First-principles data

harmonic transition-state theory on RPBE//rev-vdW-DF2 run on elementary step CH2C(C)CCHCHC(C)CCHO* + * → CCHCHC(C)CCHO* + CH2CC* on Ru(0001) finished: log10(k_1/s⁻¹), forward step, T = 200 °C = 7.9, log10(k_1/s⁻¹), forward step, T = 300 °C = 8.9, log10(k_1/s⁻¹), forward step, T = 400 °C = 9.7, log10 of the reverse rate constant in s⁻¹ at 300 °C, per site at unit coverages = 4.2
DD-PBE0 on HSE06 geometries run on 4H-silicon carbide, Mn_Si defect, 4H polytype, charge 0, spin 3/2, on the hexagonal site of Si, about C3v symmetry, nucleus: C with 4 Si at 1.88 to 1.89 Å, 4.77 Å from the atom with the most spin, mean of 3 alike (remark: may be spin-contaminated) finished: ¹³C Fermi contact term a = 2.38 MHz, axial component b of the carbon-13 hyperfine tensor (A∥ = a + 2b) = 0.29 MHz, spin-up minus spin-down electron count in the atom's Voronoi cell = 0.004 electrons